Simulation summary

Os2TcZr3 (Cmcm) by r²SCAN => crystallographic density Dx 11.44 g/cc, decomposition energy (negative if stable) 428 meV atom⁻¹, cohesive energy (E_coh) 6.76 eV/atom, electronic density of states at the Fermi level N(EF) 0.87 per eV per atom
Sr2KIO6 (R-3) by r2SCAN, of the electrons alone, at long wavelengths => birefringence Δn 0.004, refractive index n 1.761
Tl2SrCl4 (I4/mmm) by r2SCAN, of the electrons alone => birefringence Δn 0.084, refractive index n 1.956
GaLuLi2 (Fm-3m), element: Lu by a learned potential, harmonic, on a structure that the potential relaxed and DFT didn't => MLIP-predicted lowest ω_opt(Γ) (< 0 if imaginary) 112 cm^-1, highest zone-centre mode wavenumber from an ML force field neglecting LO/TO splitting 387 cm^-1, MLIP-predicted frequency of the softest cell-doubling mode (negative for an unstable mode) 35 cm^-1, wavenumber of the largest imaginary mode from a machine-learned force field (written as negative, 0 if absent) 0 cm^-1, MLIP maximum phonon frequency 404 cm^-1, average phonon frequency from a machine-learning interatomic potential 239 cm^-1